First-principles data

When InAg2Ta (space group P4mm) is calculated with r2SCAN meta-GGA, the mass density is 11.62 g/cm^3, the ⟨dNN⟩ is 2.916 angstrom, the unit-cell edge length a is 2.964 angstrom, the cell length c is 8.320 angstrom and the ⟨dNN⟩ (Ta site, 12-fold coordination) is 2.960 angstrom.

We ran HSE06 hybrid DFT on BeNaAs (space group P-6m2) and found that its mass density is 3.099 g/cm^3, its ⟨dNN⟩ is 2.520 angstrom, its unit-cell edge length a is 3.798 angstrom, its cell length c is 4.587 angstrom and its ⟨dNN⟩ (As site, 3-fold coordination) is 2.193 angstrom. Experimentally, BeNaAs (Ni2In type, P63/mmc) has a density of 3.16 g/cm³ (directly measured density).

We ran GGA-PBEsol on HfGe2SiO8 (space group I-4m2) and found that its mass density is 6.255 g/cm^3, its ⟨dNN⟩ is 1.752 angstrom, its unit-cell edge length a is 6.486 angstrom, its cell length c is 6.057 angstrom and its avg. 1NN shell distance (Ge site) is 1.982 angstrom.

We ran r2SCAN meta-GGA on CoAgSe2 (space group C2/m) and found that its mass density is 6.720 g/cm^3, its ⟨dNN⟩ is 2.406 angstrom and its average distance from Se to its 4 nearest neighbors is 2.406 angstrom.

When Pt2NbZn (space group P4/mmm) is calculated with r2SCAN meta-GGA, the mass density is 15.02 g/cm^3, the ⟨dNN⟩ is 2.717 angstrom, the unit-cell edge length a is 2.842 angstrom, the cell length c is 7.505 angstrom and the ⟨dNN⟩ (Zn site, 12-fold coordination) is 2.737 angstrom.

We ran GGA-PBEsol on HgAg2SiSe4 (space group Pmn21) and found that its mass density is 6.306 g/cm^3, its ⟨dNN⟩ is 2.406 angstrom, its unit-cell edge length a is 8.083 angstrom, its lattice parameter b is 7.209 angstrom, its cell length c is 6.872 angstrom and its average distance from Se to its 4 nearest neighbors is 2.546 angstrom.

We ran r2SCAN meta-GGA on InAuTi (space group F-43m) (biaxially strained by +2% in the (001) plane) and found that its mass density is 9.414 g/cm^3, its ⟨dNN⟩ is 2.743 angstrom, its minimum first-shell distance around Ti is 2.743 angstrom, its longest Ti bond length in the first coordination shell is 2.743 angstrom and its relative change in the (001) interplanar spacing is -2.199 %.

We ran HSE06 hybrid DFT on Bi3AgO6 (space group P2/m) and found that its mass density is 8.977 g/cm^3, its ⟨dNN⟩ is 2.125 angstrom, its unit-cell edge length a is 3.980 angstrom, its lattice parameter b is 5.651 angstrom, its cell length c is 6.944 angstrom and its angle between the a and c axes of the conventional cell is 100.3 deg.

We ran HSE06 hybrid DFT on Zr2CaSeO8 (space group Cmmm) and found that its mass density is 4.957 g/cm^3, its ⟨dNN⟩ is 1.902 angstrom, its unit-cell edge length a is 6.549 angstrom, its lattice parameter b is 6.764 angstrom, its cell length c is 6.497 angstrom and its ⟨dNN⟩ (Se site, 6-fold coordination) is 1.798 angstrom.

When BaSiF6 (space group Fm-3m) (biaxially strained by +1.5% in the (001) plane) is calculated with r2SCAN meta-GGA, the mass density is 2.874 g/cm^3, the ⟨dNN⟩ is 1.807 angstrom, the minimum first-shell distance around Si is 1.694 angstrom, the longest Si bond length in the first coordination shell is 1.700 angstrom and the relative change in the (001) interplanar spacing is -0.293 %. Experimentally, unstrained BaSiF6 (rhombohedral, R-3m) has a density of 4.29 g/cm³.

When SnTiO4 (space group Cmmm) is calculated with r2SCAN meta-GGA, the mass density is 5.670 g/cm^3, the ⟨dNN⟩ is 1.981 angstrom, the unit-cell edge length a is 6.618 angstrom, the lattice parameter b is 6.643 angstrom, the cell length c is 3.071 angstrom and the ⟨dNN⟩ (Ti site, 6-fold coordination) is 1.972 angstrom.

We ran r2SCAN meta-GGA on In2Zn2RhPdTi2 (space group P-4m2) and found that its mass density is 8.583 g/cm^3, its ⟨dNN⟩ is 2.737 angstrom, its unit-cell edge length a is 4.505 angstrom, its cell length c is 6.344 angstrom and its ⟨dNN⟩ (Rh site, 8-fold coordination) is 2.744 angstrom.

When AlNb2C (space group Cm) is calculated with r2SCAN meta-GGA, the mass density is 6.414 g/cm^3, the ⟨dNN⟩ is 2.352 angstrom and the average distance from Al to its 12 nearest neighbors is 2.985 angstrom. In the lab, AlNb2C (P63/mmc) shows a density of 6.34 g/cm³ (polycrystal).

When ordered Mg0.2Zn0.8Se (space group R3m) is calculated with r2SCAN meta-GGA, the mass density is 4.828 g/cm^3, the ⟨dNN⟩ is 2.461 angstrom, the unit-cell edge length a is 4.041 angstrom, the cell length c is 49.65 angstrom and the ⟨dNN⟩ (Zn site, 4-fold coordination) is 2.464 angstrom.

We ran r2SCAN meta-GGA on RuTaN2 (space group Pmm2) and found that its mass density is 11.62 g/cm^3, its ⟨dNN⟩ is 2.124 angstrom, its unit-cell edge length a is 2.830 angstrom, its lattice parameter b is 2.897 angstrom, its cell length c is 5.405 angstrom and its ⟨dNN⟩ (Ru site, 6-fold coordination) is 2.307 angstrom.

We ran HSE06 hybrid DFT on ordered In0.5Ga0.5PO4 (space group C2) and found that its mass density is 3.279 g/cm^3, its ⟨dNN⟩ is 1.596 angstrom, its unit-cell edge length a is 7.220 angstrom, its lattice parameter b is 7.204 angstrom, its cell length c is 7.293 angstrom and its angle between the a and c axes of the conventional cell is 90.08 deg.